First-principles data

Compound, Symmetry, Theory, ΔH_mix from the R-3 end members Ge and Si [meV atom⁻¹]
Si7Ge, R3, GFN1-xTB (tight binding), -47.34